- SnAlLi8 (space group R-3m, rhombohedral): DFT-r2SCAN mass per unit volume 1.88 g/cc, energy relative to competing phases 25 meV/atom, cohesive energy 2.18 eV atom⁻¹, density of states at the Fermi level 0.25 per eV per atom